First-principles data

a collision-limit estimate on ωB97M(2)//PBE0-D3(BJ) with Lindemann falloff predicts that the gas-phase reaction Rh2Cl2(PF3)4 → Rh2Cl2(PF3)3 + PF3 (remark: not checked against measurements) has a log10 of the upper-bound first-order rate constant (s⁻¹) at 300 °C under 100 Pa of N2 of -1.3. a collision-limit estimate on CCSD(T)//PBE0-D3(BJ) with Lindemann falloff predicts that the gas-phase reaction Ni(PF3)4 → Ni(PF3)3 + PF3 (remark: not checked against measurements) has a log10 of the upper-bound first-order rate constant (s⁻¹) at 300 °C under 100 Pa of N2 of 5.4.